Computed values

With r2SCAN, we obtain for C at the Σ5 (001) twist GB in fcc Ir (interstitial site of lowest energy, 1 impurity atom per 0.74 nm²) (remark: this method missed its lab check) a segregation energy from an interstitial site in bulk Ir (negative if bound) of -1.10 eV.